Simulation summary

HSE gives a (10-11)-oriented surface of Ag2SrTe2 (P-3m1, #164) (film thickness 3.5 Å) a surface formation energy of 0.27 J/m^2.
optB88-vdW predicts that a (1 0 0)-oriented surface of Cl6Cs2HgPd (I4/mmm, #139) (film thickness 11.1 Å) (remark: doubtful: it includes the strain energy of another functional's geometry) has a surface formation energy of 0.31 J/m^2.
MACE-MPA-0 (machine-learned potential) gives a (1 1 0)-oriented surface of AlPd2SbTi2 (I-42d, #122) (film thickness 4.3 Å) a surface formation energy of 1.21 J/m^2.
LDA gives a (0 0 1)-oriented surface of HgP2 (P43212, #96) (film thickness 14.7 Å) (remark: doubtful: it includes the strain energy of another functional's geometry) a surface formation energy of 0.56 J/m^2.